VNi6Al3 intermetallic (P21/m, no. 11) | DFT (r2SCAN) | nearest-neighbour Ni–Al distance: 2.41 angstrom | shortest Ni–Ni distance: 2.46 angstrom | nearest-neighbour V–Ni distance: 2.48 angstrom
Ca2PbCuF8 (calcium lead copper fluoride) (P-1, no. 2) | DFT (r2SCAN) | saturation magnetic polarisation Js: 0.069 T
Hg2WO4 (mercury tungsten oxide) (C2/c, no. 15) | DFT (r2SCAN) | r2SCAN band gap before spin-orbit correction: 2.18 eV
GdB4 (gadolinium boride) (P4/mbm, no. 127) | DFT (r2SCAN) | magnetic moment: 0.0 μB per atom